Calculated properties

Compound, Space group, Functional, Remark, Net moment [μB per atom]
marshite (CuI), -, r²SCAN+rVV10, -, 0.00
Ca2InS2I3, C2/m, r²SCAN+rVV10, -, 0.00
ordered IrGe₀.₅Si₀.₅, "Pmc2₁, No. 26", r2SCAN, -, 0.00
MoP₂Se₂, "P3m1, No. 156", r²SCAN+D4, -, 0.00
CaH₂, "Fm3̄m, No. 225", r2SCAN, -, 0.00
β-ThAs₂, -, r²SCAN+rVV10, -, 0.00
NbRh₃, "Pm3̄m, No. 221", r2SCAN, -, 0.00
Mg2SbN3, Cmcm, r²SCAN+rVV10, -, 0.00
Zr₂P₃S, "P4mm, No. 99", r²SCAN+rVV10, -, 0.00
MoSe2O7, P1, r2SCAN, -, 0.00
AcOI, P4/nmm, r²SCAN+rVV10, -, 0.00
AgTe, P21/c, r²SCAN+rVV10, -, 0.00
KCuAl₂Se₄, "Ama2, No. 40", r²SCAN+rVV10, -, 0.00
TlBa2TaO6, I4/m, r2SCAN, -, 0.00
Lu₇Ru₂Te₂, "Imm2, No. 44", r²SCAN+rVV10, the magnetic order is undecided, 0.10
HfBCl, "R3m, No. 160", r²SCAN+rVV10, -, 0.00
ZrTa2C2, R-3m, PBEsol, -, 0.00
NaPt₂H₆, "P4/mmm, No. 123", r2SCAN, -, 0.00
orthorhombic Ca₂Si, -, HSE06, -, 0.00
Ti₆PdAl, "Pm3̄, No. 200", r²SCAN+rVV10, the magnetic order is undecided, 0.30
NbNS, "Pmmn, No. 59", r²SCAN+rVV10, -, 0.00
MgSeCl₆, "R3̄, No. 148", r²SCAN+rVV10, -, 0.00
ordered In₀.₂₅Ga₀.₇₅Se, "R3m, No. 160", r²SCAN+rVV10, -, 0.00
CaScO₂, "I4₁/amd, No. 141", r2SCAN, -, 0.00
ZrNi2Zn, Fm-3m, r2SCAN, -, 0.00
Y₂CdZn₂Si, "P3m1, No. 156", r2SCAN, -, 0.00
CaYSi₄, "P3̄m1, No. 164", r2SCAN, -, 0.00
Li₅Ti₂(N₃)N₄, "R3̄m, No. 166", r²SCAN+D4, -, 0.00
NbIrB3, Cmcm, r2SCAN, -, 0.00
Ba2CaSeO6, Fm-3m, r2SCAN, -, 0.00
LaPt₂CdIn, "I4̄m2, No. 119", r2SCAN, -, 0.00
Zr₅F₁₆, "P4/nnc, No. 126", HSE06, -, 0.00